With r2SCAN+rVV10, we obtain for an Ir-on-Sb substitution (IrSb) in SnSb$_{2}$Te$_{4}$ (space group R$\bar{3}$m) (1-in-8 replacement) a lattice constant a of 4.295 Å, a lattice constant c of 41.77 Å, a mean distance from the doped site to its 6 nearest neighbours of 2.726 Å and a change in volume per atom of -2.450 %.

With DFT-PBEsol, we obtain for a vanadium-on-Ta substitution in Ta$_{4}$AlS$_{8}$ (space group F$\bar{4}$3m) (6.25% V doping) a lattice constant a of 9.862 Å, a mean distance from the doped site to its 9 nearest neighbours of 2.576 Å and a change in volume per atom of -0.613 %.

With DFT-r2SCAN, we obtain for a Pt-on-Al substitution (PtAl) in chalcopyrite copper aluminum disulfide (1-in-8 replacement) a lattice constant a of 5.293 Å, a lattice constant c of 10.52 Å, a mean distance from the doped site to its 4 nearest neighbours of 2.347 Å and a change in volume per atom of 0.350 %.

Calculations on SrVCoP$_{2}$ (space group I$\bar{4}$m2) with DFT-PBEsol yield a lattice constant a of 3.793 Å, a lattice constant c of 11.79 Å, a density of 5.080 g/cm³, a mean distance to the nearest neighbour of 2.456 Å and a shortest distance between two atoms of 2.278 Å.